Formula; Case; Functional; Remark; Calculated change in the band gap on doping (between the host-like band edges) [eV]
β-Ga2O3 (C2/m) with P on 1.67% of the Ga sites (6.3×10²⁰ cm⁻³); periodic array of neutral dopants, site beside 4 O, at the undoped r2SCAN lattice, site symmetry m, no spin-orbit coupling; TASK on r2SCAN geometries; the same calculation in HSE06 missed its lab check; -0.077
2H-MoTe₂ (P63/mmc) substitutionally doped with niobium to 5.4×10²⁰ cm⁻³ (4.17% of the molybdenum sites); bulk layered structure, periodically repeated neutral impurities, r2SCAN+rVV10 lattice of the pure host, spin-orbit coupling not included; TASK on r2SCAN+rVV10 geometries; the same calculation in HSE06 missed its lab check; -0.029
2H-MoSe2 (P63/mmc) with Te on 1% of the Se sites (3.2×10²⁰ cm⁻³); bulk layered crystal, periodic array of neutral dopants, at the undoped r2SCAN+rVV10 lattice, no spin-orbit coupling; LAK on r2SCAN+rVV10 geometries; the same calculation in HSE06 missed its lab check; -0.007
Si3Ge (P-4m2) with Be on 2.08% of the Si sites (7.5×10²⁰ cm⁻³); ordered alloy, periodic array of neutral dopants, site beside 2 Si and 2 Ge, at the undoped r2SCAN lattice, site symmetry mm2, no spin-orbit coupling; HSE06 on r2SCAN geometries; "this method missed its lab check; another form is close in energy, and other methods may prefer it"; -0.147
bulk GaSb (F-43m) in which Se substitutes for 6.25% of the Sb (N_Se = 1.1×10²¹ cm⁻³); neutral dopants in a periodic supercell, lattice constants fixed at the undoped r2SCAN+rVV10 values, without SOC; LAK on r2SCAN geometries; the same calculation in HSE06 missed its lab check; -0.243
bulk BP (F-43m) in which Si substitutes for 3.12% of the B (N_Si = 1.3×10²¹ cm⁻³); neutral dopants arranged periodically, fixed undoped r2SCAN cell, without spin-orbit interaction; LAK on r2SCAN geometries; the same calculation in HSE06 missed its lab check; -0.078
cubic SrTiO₃ (Pm-3m) containing 1.0×10²¹ cm⁻³ substitutional Zr on Ti sites (6.25% site fraction); neutral dopants arranged periodically, fixed undoped r2SCAN cell, without spin-orbit interaction; TASK on r2SCAN geometries; "the same calculation in HSE06 missed its lab check; forms that distort the whole host were lower"; 0.068
substitutionally In-doped MgZnO₂ (Pmc21), In_Zn on 3.12% of the Zn sites, 6.6×10²⁰ cm⁻³; ordered alloy, neutral dopants in a periodic supercell, undoped r2SCAN lattice parameters, without SOC; LAK on r2SCAN geometries; the same calculation in HSE06 missed its lab check; -0.119
2H-MoSe₂ (P63/mmc) substitutionally doped with fluorine to 6.7×10²⁰ cm⁻³ (2.08% of the selenium sites); bulk layered, fixed cell of the undoped crystal (r2SCAN+rVV10), periodic neutral dopants, mirror-only m site, SOC excluded; TASK on r2SCAN+rVV10 geometries; "not checked against measurements; another form is close in energy, and other methods may prefer it; other states lie between the host-like edges"; 0.021
substitutionally Cl-doped Zn₂SnO₄ (P₄₁₂₂) (3.12% of O sites, 1.5×10²¹ cm⁻³); periodic array of neutral dopants, site beside 3 Zn and 1 Sn, at the undoped r2SCAN lattice, site symmetry 1, no SOC; HSE06 on r2SCAN geometries; this method missed its lab check; -0.108
Ge (Fd-3m) with Mg on 1.56% of the Ge sites (6.8×10²⁰ cm⁻³); periodic array of neutral dopants, at the undoped r2SCAN lattice, no spin-orbit coupling, conduction band edge taken at L; TASK on r2SCAN geometries; "the same calculation in HSE06 missed its lab check; the band edge that is followed isn't the host's outermost in this method"; -0.135
In2O3 (Ia-3) with Cl on 1.04% of the O sites (4.8×10²⁰ cm⁻³); periodic array of neutral dopants, at the undoped r2SCAN lattice, no spin-orbit coupling; TASK on r2SCAN geometries; the same calculation in HSE06 missed its lab check; -0.014